compound, symmetry, functional, atomic volume [Å³ per atom]
Ir-Cd compound Ir4Cd, "R-3m, #166", DFT-PBEsol, 15